Calculated properties

gas-phase reaction Hf(MeCp)2(CH3)2 + SiH(NH2)3 → HfH(MeCp)(CH3)2 + Si(NH2)3(cyclo[C(CH3)CHCHCHCH]), second reactant: a molecular model of a hydride on nitride; surface modeled: silicon nitride / ωB97X-D3(BJ) / r(Hf–H) for the bond formed in the first product 1.88 angstrom / Mayer bond order between the newly bonded Hf and H atoms in the first product 0.97 / Hirshfeld stockholder charge on the first product's hafnium atom 0.61 e / length of the newly formed Si–C bond in the second product 1.92 angstrom / Mayer bond index for the Si-C bond formed in the second product 0.86 / Si Hirshfeld charge (product 2) 0.45 e